First-principles data

Compound, Symmetry, Case, Method, Result
BeZnSi2As4, I-4, -, "AMSET without the carriers' screening of phonons (r2SCAN's bands fitted to HSE06's, with spin-orbit coupling)", "ratio of POP to total scattering rate for electrons in the pristine crystal at T = 600 K 89 %; thermoelectric power factor (PF) anisotropy ratio, best/worst axis, with electron doping optimised for the best axis (AMSET, T = 600 K) 1.0; maximum n-type power factor along the best axis at 600 K (AMSET) 61.1 μW/(cm K²); electrical conductivity at an electron concentration of 10¹⁹ cm⁻³ and 600 K (AMSET) 191 S/cm; μ_e (n = 10¹⁹ cm⁻³, 600 K, AMSET) 119 cm2/V·s"
tetragonal CaAg2GeS4, #111, -, "AMSET without the carriers' screening of phonons (r2SCAN's bands fitted to HSE06's, with spin-orbit coupling)", "ratio of POP to total scattering rate for electrons in the pristine crystal at T = 600 K 87 %; thermoelectric power factor (PF) anisotropy ratio, best/worst axis, with electron doping optimised for the best axis (AMSET, T = 600 K) 1.0; maximum n-type power factor along the best axis at 600 K (AMSET) 6.9 μW/(cm K²); electrical conductivity at an electron concentration of 10¹⁹ cm⁻³ and 600 K (AMSET) 46 S/cm; μ_e (n = 10¹⁹ cm⁻³, 600 K, AMSET) 28 cm2/V·s"
rhombohedral NaInSe2, #166, -, "AMSET without the carriers' screening of phonons (r2SCAN's bands fitted to HSE06's, with spin-orbit coupling)", "ratio of POP to total scattering rate for electrons in the pristine crystal at T = 600 K 96 %; thermoelectric power factor (PF) anisotropy ratio, best/worst axis, with electron doping optimised for the best axis (AMSET, T = 600 K) 1.7; maximum n-type power factor along the best axis at 600 K (AMSET) 11.0 μW/(cm K²); electrical conductivity at an electron concentration of 10¹⁹ cm⁻³ and 600 K (AMSET) 32 S/cm; μ_e (n = 10¹⁹ cm⁻³, 600 K, AMSET) 20 cm2/V·s"
orthorhombic Ba4In6O13, #45, -, "AMSET without the carriers' screening of phonons (r2SCAN's bands fitted to HSE06's, with spin-orbit coupling)", "ratio of POP to total scattering rate for electrons in the pristine crystal at T = 600 K 99 %; thermoelectric power factor (PF) anisotropy ratio, best/worst axis, with electron doping optimised for the best axis (AMSET, T = 600 K) 1.4; maximum n-type power factor along the best axis at 600 K (AMSET) 1.7 μW/(cm K²); electrical conductivity at an electron concentration of 10¹⁹ cm⁻³ and 600 K (AMSET) 27 S/cm; μ_e (n = 10¹⁹ cm⁻³, 600 K, AMSET) 17 cm2/V·s"
CsGaS2-mC16, -, -, "AMSET without the carriers' screening of phonons (r2SCAN's bands fitted to HSE06's, with spin-orbit coupling)", "ratio of POP to total scattering rate for electrons in the pristine crystal at T = 600 K 97 %; thermoelectric power factor (PF) anisotropy ratio, best/worst axis, with electron doping optimised for the best axis (AMSET, T = 600 K) 14.7; maximum n-type power factor along the best axis at 600 K (AMSET) 10.6 μW/(cm K²); electrical conductivity at an electron concentration of 10¹⁹ cm⁻³ and 600 K (AMSET) 8 S/cm; μ_e (n = 10¹⁹ cm⁻³, 600 K, AMSET) 5 cm2/V·s"
tetragonal AgMg2GaSe4, #121, -, "AMSET without the carriers' screening of phonons (r2SCAN's bands fitted to HSE06's, with spin-orbit coupling)", "ratio of POP to total scattering rate for electrons in the pristine crystal at T = 600 K 96 %; thermoelectric power factor (PF) anisotropy ratio, best/worst axis, with electron doping optimised for the best axis (AMSET, T = 600 K) 1.1; maximum n-type power factor along the best axis at 600 K (AMSET) 4.0 μW/(cm K²); electrical conductivity at an electron concentration of 10¹⁹ cm⁻³ and 600 K (AMSET) 116 S/cm; μ_e (n = 10¹⁹ cm⁻³, 600 K, AMSET) 72 cm2/V·s"
monoclinic Cu2ZnGeTeS3, #8, -, "AMSET without the carriers' screening of phonons (r2SCAN's bands fitted to HSE06's, with spin-orbit coupling)", "ratio of POP to total scattering rate for electrons in the pristine crystal at T = 600 K 91 %; thermoelectric power factor (PF) anisotropy ratio, best/worst axis, with electron doping optimised for the best axis (AMSET, T = 600 K) 1.5; maximum n-type power factor along the best axis at 600 K (AMSET) 16.1 μW/(cm K²); electrical conductivity at an electron concentration of 10¹⁹ cm⁻³ and 600 K (AMSET) 177 S/cm; μ_e (n = 10¹⁹ cm⁻³, 600 K, AMSET) 110 cm2/V·s"
LiAlTe2, I-42d, -, "AMSET without the carriers' screening of phonons (r2SCAN's bands fitted to HSE06's, with spin-orbit coupling)", "ratio of POP to total scattering rate for electrons in the pristine crystal at T = 600 K 95 %; thermoelectric power factor (PF) anisotropy ratio, best/worst axis, with electron doping optimised for the best axis (AMSET, T = 600 K) 1.2; maximum n-type power factor along the best axis at 600 K (AMSET) 16.8 μW/(cm K²); electrical conductivity at an electron concentration of 10¹⁹ cm⁻³ and 600 K (AMSET) 37 S/cm; μ_e (n = 10¹⁹ cm⁻³, 600 K, AMSET) 23 cm2/V·s"
orthorhombic SnGeO4, #65, -, "AMSET without the carriers' screening of phonons (r2SCAN's bands fitted to HSE06's, with spin-orbit coupling)", "ratio of POP to total scattering rate for electrons in the pristine crystal at T = 600 K 97 %; thermoelectric power factor (PF) anisotropy ratio, best/worst axis, with electron doping optimised for the best axis (AMSET, T = 600 K) 1.4; maximum n-type power factor along the best axis at 600 K (AMSET) 2.4 μW/(cm K²); electrical conductivity at an electron concentration of 10¹⁹ cm⁻³ and 600 K (AMSET) 57 S/cm; μ_e (n = 10¹⁹ cm⁻³, 600 K, AMSET) 36 cm2/V·s"
rhombohedral TlLaSe2, #166, -, "AMSET without the carriers' screening of phonons (r2SCAN's bands fitted to HSE06's, with spin-orbit coupling)", "ratio of POP to total scattering rate for electrons in the pristine crystal at T = 600 K 98 %; thermoelectric power factor (PF) anisotropy ratio, best/worst axis, with electron doping optimised for the best axis (AMSET, T = 600 K) 2.5; maximum n-type power factor along the best axis at 600 K (AMSET) 11.6 μW/(cm K²); electrical conductivity at an electron concentration of 10¹⁹ cm⁻³ and 600 K (AMSET) 5 S/cm; μ_e (n = 10¹⁹ cm⁻³, 600 K, AMSET) 3 cm2/V·s"
cubic Ag3TaS4, #215, -, "AMSET without the carriers' screening of phonons (r2SCAN's bands fitted to HSE06's, with spin-orbit coupling)", "ratio of POP to total scattering rate for electrons in the pristine crystal at T = 600 K 84 %; thermoelectric power factor (PF) anisotropy ratio, best/worst axis, with electron doping optimised for the best axis (AMSET, T = 600 K) 1.0; maximum n-type power factor along the best axis at 600 K (AMSET) 5.7 μW/(cm K²); electrical conductivity at an electron concentration of 10¹⁹ cm⁻³ and 600 K (AMSET) 22 S/cm; μ_e (n = 10¹⁹ cm⁻³, 600 K, AMSET) 14 cm2/V·s"
Sr5P8, C2/m, -, "AMSET without the carriers' screening of phonons (r2SCAN's bands fitted to HSE06's, with spin-orbit coupling)", "ratio of POP to total scattering rate for electrons in the pristine crystal at T = 600 K 96 %; thermoelectric power factor (PF) anisotropy ratio, best/worst axis, with electron doping optimised for the best axis (AMSET, T = 600 K) 2.8; maximum n-type power factor along the best axis at 600 K (AMSET) 13.0 μW/(cm K²); electrical conductivity at an electron concentration of 10¹⁹ cm⁻³ and 600 K (AMSET) 13 S/cm; μ_e (n = 10¹⁹ cm⁻³, 600 K, AMSET) 8 cm2/V·s"
tetragonal Ag2BeGeSe4, #82, -, "AMSET without the carriers' screening of phonons (r2SCAN's bands fitted to HSE06's, with spin-orbit coupling)", "ratio of POP to total scattering rate for electrons in the pristine crystal at T = 600 K 92 %; thermoelectric power factor (PF) anisotropy ratio, best/worst axis, with electron doping optimised for the best axis (AMSET, T = 600 K) 1.4; maximum n-type power factor along the best axis at 600 K (AMSET) 6.0 μW/(cm K²); electrical conductivity at an electron concentration of 10¹⁹ cm⁻³ and 600 K (AMSET) 177 S/cm; μ_e (n = 10¹⁹ cm⁻³, 600 K, AMSET) 111 cm2/V·s"
monoclinic Sr4Cu2O7, #14, -, "AMSET without the carriers' screening of phonons (r2SCAN's bands fitted to HSE06's, with spin-orbit coupling)", "ratio of POP to total scattering rate for electrons in the pristine crystal at T = 600 K 98 %; thermoelectric power factor (PF) anisotropy ratio, best/worst axis, with electron doping optimised for the best axis (AMSET, T = 600 K) 2.7; maximum n-type power factor along the best axis at 600 K (AMSET) 1.6 μW/(cm K²); electrical conductivity at an electron concentration of 10¹⁹ cm⁻³ and 600 K (AMSET) 1 S/cm; μ_e (n = 10¹⁹ cm⁻³, 600 K, AMSET) 1 cm2/V·s"
HfH2S, R3m, -, "AMSET without the carriers' screening of phonons (r2SCAN's bands fitted to HSE06's, with spin-orbit coupling)", "ratio of POP to total scattering rate for electrons in the pristine crystal at T = 600 K 71 %; thermoelectric power factor (PF) anisotropy ratio, best/worst axis, with electron doping optimised for the best axis (AMSET, T = 600 K) 2.1; maximum n-type power factor along the best axis at 600 K (AMSET) 49.4 μW/(cm K²); electrical conductivity at an electron concentration of 10¹⁹ cm⁻³ and 600 K (AMSET) 83 S/cm; μ_e (n = 10¹⁹ cm⁻³, 600 K, AMSET) 52 cm2/V·s"
orthorhombic MgCd2S3, #36, -, "AMSET without the carriers' screening of phonons (r2SCAN's bands fitted to HSE06's, with spin-orbit coupling)", "ratio of POP to total scattering rate for electrons in the pristine crystal at T = 600 K 94 %; thermoelectric power factor (PF) anisotropy ratio, best/worst axis, with electron doping optimised for the best axis (AMSET, T = 600 K) 1.1; maximum n-type power factor along the best axis at 600 K (AMSET) 3.2 μW/(cm K²); electrical conductivity at an electron concentration of 10¹⁹ cm⁻³ and 600 K (AMSET) 66 S/cm; μ_e (n = 10¹⁹ cm⁻³, 600 K, AMSET) 41 cm2/V·s"
SrGa2As2, P2/m, -, "AMSET without the carriers' screening of phonons (r2SCAN's bands fitted to HSE06's, with spin-orbit coupling)", "ratio of POP to total scattering rate for electrons in the pristine crystal at T = 600 K 95 %; thermoelectric power factor (PF) anisotropy ratio, best/worst axis, with electron doping optimised for the best axis (AMSET, T = 600 K) 4.9; maximum n-type power factor along the best axis at 600 K (AMSET) 45.2 μW/(cm K²); electrical conductivity at an electron concentration of 10¹⁹ cm⁻³ and 600 K (AMSET) 203 S/cm; μ_e (n = 10¹⁹ cm⁻³, 600 K, AMSET) 127 cm2/V·s"
tetragonal BeAs2, #98, -, "AMSET without the carriers' screening of phonons (r2SCAN's bands fitted to HSE06's, with spin-orbit coupling)", "ratio of POP to total scattering rate for electrons in the pristine crystal at T = 600 K 76 %; thermoelectric power factor (PF) anisotropy ratio, best/worst axis, with electron doping optimised for the best axis (AMSET, T = 600 K) 1.8; maximum n-type power factor along the best axis at 600 K (AMSET) 186.0 μW/(cm K²); electrical conductivity at an electron concentration of 10¹⁹ cm⁻³ and 600 K (AMSET) 159 S/cm; μ_e (n = 10¹⁹ cm⁻³, 600 K, AMSET) 99 cm2/V·s"
SiBrCl2, C2/m, -, "AMSET without the carriers' screening of phonons (r2SCAN's bands fitted to HSE06's, with spin-orbit coupling)", "ratio of POP to total scattering rate for electrons in the pristine crystal at T = 600 K 87 %; thermoelectric power factor (PF) anisotropy ratio, best/worst axis, with electron doping optimised for the best axis (AMSET, T = 600 K) 7.1; maximum n-type power factor along the best axis at 600 K (AMSET) 1.4 μW/(cm K²); electrical conductivity at an electron concentration of 10¹⁹ cm⁻³ and 600 K (AMSET) 1 S/cm; μ_e (n = 10¹⁹ cm⁻³, 600 K, AMSET) 1 cm2/V·s"
brownmillerite-type Sr2In2O5, -, -, "AMSET without the carriers' screening of phonons (r2SCAN's bands fitted to HSE06's, with spin-orbit coupling)", "ratio of POP to total scattering rate for electrons in the pristine crystal at T = 600 K 98 %; thermoelectric power factor (PF) anisotropy ratio, best/worst axis, with electron doping optimised for the best axis (AMSET, T = 600 K) 1.1; maximum n-type power factor along the best axis at 600 K (AMSET) 1.7 μW/(cm K²); electrical conductivity at an electron concentration of 10¹⁹ cm⁻³ and 600 K (AMSET) 25 S/cm; μ_e (n = 10¹⁹ cm⁻³, 600 K, AMSET) 15 cm2/V·s"
rhombohedral K4ZnF6, #167, -, "AMSET without the carriers' screening of phonons (r2SCAN's bands fitted to HSE06's, with spin-orbit coupling)", "ratio of POP to total scattering rate for electrons in the pristine crystal at T = 600 K 99 %; thermoelectric power factor (PF) anisotropy ratio, best/worst axis, with electron doping optimised for the best axis (AMSET, T = 600 K) 1.0; maximum n-type power factor along the best axis at 600 K (AMSET) 0.9 μW/(cm K²); electrical conductivity at an electron concentration of 10¹⁹ cm⁻³ and 600 K (AMSET) 6 S/cm; μ_e (n = 10¹⁹ cm⁻³, 600 K, AMSET) 3 cm2/V·s"
Li2SiSe3, Cmc21, -, "AMSET without the carriers' screening of phonons (r2SCAN's bands fitted to HSE06's, with spin-orbit coupling)", "ratio of POP to total scattering rate for electrons in the pristine crystal at T = 600 K 91 %; thermoelectric power factor (PF) anisotropy ratio, best/worst axis, with electron doping optimised for the best axis (AMSET, T = 600 K) 3.3; maximum n-type power factor along the best axis at 600 K (AMSET) 11.0 μW/(cm K²); electrical conductivity at an electron concentration of 10¹⁹ cm⁻³ and 600 K (AMSET) 15 S/cm; μ_e (n = 10¹⁹ cm⁻³, 600 K, AMSET) 10 cm2/V·s"
tetragonal CuAl3As2Se2, #115, -, "AMSET without the carriers' screening of phonons (r2SCAN's bands fitted to HSE06's, with spin-orbit coupling)", "ratio of POP to total scattering rate for electrons in the pristine crystal at T = 600 K 94 %; thermoelectric power factor (PF) anisotropy ratio, best/worst axis, with electron doping optimised for the best axis (AMSET, T = 600 K) 1.5; maximum n-type power factor along the best axis at 600 K (AMSET) 28.2 μW/(cm K²); electrical conductivity at an electron concentration of 10¹⁹ cm⁻³ and 600 K (AMSET) 70 S/cm; μ_e (n = 10¹⁹ cm⁻³, 600 K, AMSET) 44 cm2/V·s"
Na3P, P63/mmc, -, "AMSET without the carriers' screening of phonons (r2SCAN's bands fitted to HSE06's, with spin-orbit coupling)", "ratio of POP to total scattering rate for electrons in the pristine crystal at T = 600 K 99 %; thermoelectric power factor (PF) anisotropy ratio, best/worst axis, with electron doping optimised for the best axis (AMSET, T = 600 K) 1.3; maximum n-type power factor along the best axis at 600 K (AMSET) 3.5 μW/(cm K²); electrical conductivity at an electron concentration of 10¹⁹ cm⁻³ and 600 K (AMSET) 108 S/cm; μ_e (n = 10¹⁹ cm⁻³, 600 K, AMSET) 68 cm2/V·s"
tetragonal Ba2CuScO4, #123, -, "AMSET without the carriers' screening of phonons (r2SCAN's bands fitted to HSE06's, with spin-orbit coupling)", "ratio of POP to total scattering rate for electrons in the pristine crystal at T = 600 K 98 %; thermoelectric power factor (PF) anisotropy ratio, best/worst axis, with electron doping optimised for the best axis (AMSET, T = 600 K) 5.3; maximum n-type power factor along the best axis at 600 K (AMSET) 4.4 μW/(cm K²); electrical conductivity at an electron concentration of 10¹⁹ cm⁻³ and 600 K (AMSET) 3 S/cm; μ_e (n = 10¹⁹ cm⁻³, 600 K, AMSET) 2 cm2/V·s"
trigonal NaNiIO6, #149, -, "AMSET without the carriers' screening of phonons (r2SCAN's bands fitted to HSE06's, with spin-orbit coupling)", "ratio of POP to total scattering rate for electrons in the pristine crystal at T = 600 K 95 %; thermoelectric power factor (PF) anisotropy ratio, best/worst axis, with electron doping optimised for the best axis (AMSET, T = 600 K) 2.7; maximum n-type power factor along the best axis at 600 K (AMSET) 3.1 μW/(cm K²); electrical conductivity at an electron concentration of 10¹⁹ cm⁻³ and 600 K (AMSET) 1 S/cm; μ_e (n = 10¹⁹ cm⁻³, 600 K, AMSET) 1 cm2/V·s"
monoclinic CdZn2O3, #9, -, "AMSET without the carriers' screening of phonons (r2SCAN's bands fitted to HSE06's, with spin-orbit coupling)", "ratio of POP to total scattering rate for electrons in the pristine crystal at T = 600 K 86 %; thermoelectric power factor (PF) anisotropy ratio, best/worst axis, with electron doping optimised for the best axis (AMSET, T = 600 K) 1.0; maximum n-type power factor along the best axis at 600 K (AMSET) 3.4 μW/(cm K²); electrical conductivity at an electron concentration of 10¹⁹ cm⁻³ and 600 K (AMSET) 87 S/cm; μ_e (n = 10¹⁹ cm⁻³, 600 K, AMSET) 54 cm2/V·s"
trigonal SrMg2P2, #164, -, "AMSET without the carriers' screening of phonons (r2SCAN's bands fitted to HSE06's, with spin-orbit coupling)", "ratio of POP to total scattering rate for electrons in the pristine crystal at T = 600 K 96 %; thermoelectric power factor (PF) anisotropy ratio, best/worst axis, with electron doping optimised for the best axis (AMSET, T = 600 K) 4.0; maximum n-type power factor along the best axis at 600 K (AMSET) 25.5 μW/(cm K²); electrical conductivity at an electron concentration of 10¹⁹ cm⁻³ and 600 K (AMSET) 35 S/cm; μ_e (n = 10¹⁹ cm⁻³, 600 K, AMSET) 22 cm2/V·s"
tetragonal Ba2ZnN2, #139, -, "AMSET without the carriers' screening of phonons (r2SCAN's bands fitted to HSE06's, with spin-orbit coupling)", "ratio of POP to total scattering rate for electrons in the pristine crystal at T = 600 K 96 %; thermoelectric power factor (PF) anisotropy ratio, best/worst axis, with electron doping optimised for the best axis (AMSET, T = 600 K) 3.2; maximum n-type power factor along the best axis at 600 K (AMSET) 12.7 μW/(cm K²); electrical conductivity at an electron concentration of 10¹⁹ cm⁻³ and 600 K (AMSET) 10 S/cm; μ_e (n = 10¹⁹ cm⁻³, 600 K, AMSET) 6 cm2/V·s"
tetragonal Ga4GeSb2Te, #121, "temperature: 600, carriers: electrons, doping: 19", DFT (r2SCAN), ratio of POP to total scattering rate for electrons in the pristine crystal at T = 600 K 80 %; polar optical phonon scattering rate of electrons in the pure crystal at 600 K 11.7 per ps; electron DP constant 6.5 eV; high-frequency dielectric constant used as input to AMSET 14.8; static dielectric constant ε_s (AMSET input) 16.8
monticellite (calcium magnesium orthosilicate), #62, -, "AMSET without the carriers' screening of phonons (r2SCAN's bands fitted to HSE06's, with spin-orbit coupling)", "ratio of POP to total scattering rate for electrons in the pristine crystal at T = 600 K 99 %; thermoelectric power factor (PF) anisotropy ratio, best/worst axis, with electron doping optimised for the best axis (AMSET, T = 600 K) 1.1; maximum n-type power factor along the best axis at 600 K (AMSET) 1.5 μW/(cm K²); electrical conductivity at an electron concentration of 10¹⁹ cm⁻³ and 600 K (AMSET) 16 S/cm; μ_e (n = 10¹⁹ cm⁻³, 600 K, AMSET) 10 cm2/V·s"
K2SrMgSb2, Pmc21, -, "AMSET without the carriers' screening of phonons (r2SCAN's bands fitted to HSE06's, with spin-orbit coupling)", "ratio of POP to total scattering rate for electrons in the pristine crystal at T = 600 K 97 %; thermoelectric power factor (PF) anisotropy ratio, best/worst axis, with electron doping optimised for the best axis (AMSET, T = 600 K) 3.8; maximum n-type power factor along the best axis at 600 K (AMSET) 5.1 μW/(cm K²); electrical conductivity at an electron concentration of 10¹⁹ cm⁻³ and 600 K (AMSET) 73 S/cm; μ_e (n = 10¹⁹ cm⁻³, 600 K, AMSET) 45 cm2/V·s"